With RPBE + transition-state theory with a kT/h prefactor, we obtain for a near-interface Ge dangling-bond defect backed by one Ge and two Si at SiO<sub>2</sub> on relaxed Si<sub>0.5</sub>Ge<sub>0.5</sub>(001) (0.5 Å into the Si0.5Ge0.5 from interface 2, total charge 0, reaction: Ge• + HF → Ge-F + H) (remark: one path at one site in one model; the released atom ends up bonded, not free; not checked against measurements) a log10(k<sub>forward</sub> [s⁻¹]), ZPE included, at 125 °C of 3.2, a log10(k<sub>forward</sub> [s⁻¹]), ZPE included, at 400 °C of 7.4, a decadic logarithm of the ZPVE-corrected rate constant of the reverse reaction in s⁻¹ at 125 °C of 0.7 and a decadic logarithm of the ZPVE-corrected rate constant of the reverse reaction in s⁻¹ at 400 °C of 5.9.
With r²SCAN + transition-state theory with a kT/h prefactor, we obtain for a regular O atom near the interface of Al2O3 on cation-terminated In0.5Ga0.5As(001) (1.0 Å into the amorphous Al2O3 from interface 1, the upper cation-terminated (001) face of In0.5Ga0.5As against Al2O3, total charge +1, reaction: H in a bond of the channel → H on the interface's O) (remark: one path at one site in one model; not checked against measurements) a log10(k<sub>forward</sub> [s⁻¹]), ZPE included, at 125 °C of 9.9, a log10(k<sub>forward</sub> [s⁻¹]), ZPE included, at 400 °C of 11.4, a decadic logarithm of the ZPVE-corrected rate constant of the reverse reaction in s⁻¹ at 125 °C of -1.5 and a decadic logarithm of the ZPVE-corrected rate constant of the reverse reaction in s⁻¹ at 400 °C of 4.6.
Calculations on a two-Si-backed N dangling-bond trap near the Si<sub>3</sub>N<sub>4</sub>-on-Si(001) interface (3.0 Å into the amorphous Si3N4 from interface 1, total charge 0, reaction: N-H → bare N + H on a nearby anion) with HSE06 + transition-state theory with a kT/h prefactor (remark: one path at one site in one model; not checked against measurements) yield a log10(k<sub>forward</sub> [s⁻¹]), ZPE included, at 125 °C of -10.7, a log10(k<sub>forward</sub> [s⁻¹]), ZPE included, at 400 °C of -0.8, a decadic logarithm of the ZPVE-corrected rate constant of the reverse reaction in s⁻¹ at 125 °C of 0.8 and a decadic logarithm of the ZPVE-corrected rate constant of the reverse reaction in s⁻¹ at 400 °C of 6.0.
Calculations on trivalent Ge center back-bonded to two Ge atoms and one O atom near the Ge(001)/Al<sub>2</sub>O<sub>3</sub> interface (0.9 Å into the Ge from interface 1, the upper (001) face of Ge against Al2O3, total charge 0, reaction: Ge• + HCl → Ge-Cl + H) with r²SCAN + transition-state theory with a kT/h prefactor (remark: one path at one site in one model; the released atom ends up bonded, not free; not checked against measurements) yield a log10(k<sub>forward</sub> [s⁻¹]), ZPE included, at 125 °C of 10.8 and a log10(k<sub>forward</sub> [s⁻¹]), ZPE included, at 400 °C of 11.9.